First-principles data

Ni$_{50}$W$_{10}$Ta$_{6}$B$_{34}$ glass by DFT (r2SCAN) (remark: a learned potential made the glass) => volumetric mass density 10.4 g/cc
amorphous Hf90Al10 oxynitride with 14% N by r2SCAN+rVV10 (remark: a learned potential made the glass; this method failed its lab check; its conductivities tend to be low) => thermal conductivity at 300 K from Allen-Feldman theory 0.804 W m⁻¹ K⁻¹, thermal diffusivity α at 300 K 0.321 mm²/s
Si$_{33.33}$O$_{66.67}$ glass (at.%), tungsten-for-silicon substitution, site-averaged, E$_{F}$ at the VBM, referenced to bcc W and elemental Si by DFT (r2SCAN) (remark: the same calculation in HSE06 failed its lab check; a learned potential made the glass) => formation energy E^f[X^q] at q = +2 0.56 eV, formation energy E^f[X^q] at q = +1 1.95 eV, formation energy E^f[X^q] at q = 0 5.25 eV, formation energy E^f[X^q] at q = -1 10.35 eV
Te$_{33.33}$O$_{66.67}$ glass (at.%), germanium-for-tellurium substitution, averaged over sites by hybrid DFT (HSE06) (remark: this method failed its lab check; a learned potential made the glass; the carrier often lies away from the defect) => (0/−2) thermodynamic transition level above the valence band edge 2.37 eV, (0/−2) thermodynamic transition level below the conduction band edge 1.56 eV
Si$_{0.72}$La$_{0.28}$O$_{1.307}$N$_{0.369}$ glass by DFT (r2SCAN) (remark: a learned potential made the glass) => formation energy per atom -2.701 eV atom⁻¹
Hf$_{0.8}$Al$_{0.2}$O$_{0.76}$N$_{0.76}$ glass by r2SCAN+rVV10 (remark: a learned potential made the glass; this method failed its lab check; its conductivities tend to be low) => 100 K thermal conductivity by the Allen-Feldman (AF) method 0.380 W m⁻¹ K⁻¹, 150 K thermal conductivity by the Allen-Feldman (AF) method 0.519 W m⁻¹ K⁻¹, 200 K thermal conductivity by the Allen-Feldman (AF) method 0.633 W m⁻¹ K⁻¹, 250 K thermal conductivity by the Allen-Feldman (AF) method 0.719 W m⁻¹ K⁻¹, 400 K thermal conductivity by the Allen-Feldman (AF) method 0.867 W m⁻¹ K⁻¹, 500 K thermal conductivity by the Allen-Feldman (AF) method 0.915 W m⁻¹ K⁻¹
Co$_{77}$Ta$_{5}$B$_{18}$ glass by DFT (r2SCAN) (remark: a learned potential made the glass) => harmonic phonon specific heat at 100 K 0.207 J/g·K, harmonic phonon specific heat at 150 K 0.287 J/g·K, harmonic phonon specific heat at 200 K 0.335 J/g·K, harmonic phonon specific heat at 250 K 0.365 J/g·K, harmonic phonon specific heat at 300 K 0.385 J/g·K, harmonic phonon specific heat at 400 K 0.407 J/g·K
Si$_{0.39}$Ta$_{0.38}$Al$_{0.17}$Y$_{0.06}$O$_{1.587}$N$_{0.325}$ glass by hybrid DFT (HSE06) (remark: a learned potential made the glass) => computed electronic band gap taking tail states into account 3.976 eV